Simulation summary

With r²SCAN+rVV10, we obtain for the band of the Si-O stretch of O bonded to Hf and Si (one mode per cell) at the reacting site after the step O-H* + Hf(MeCp)2Me(OMe) → O-Hf(MeCp)2Me* + MeOH on Q³ α-cristobalite SiO2(101) surface (4.9 SiOH nm⁻²) (cell area 1.6 nm²) (remark: such values missed their lab check in r2SCAN+rVV10; the product may have lower forms) a band position (harmonic approximation) of 1033 1/cm and a harmonic frequency with H replaced by D of 1034 1/cm.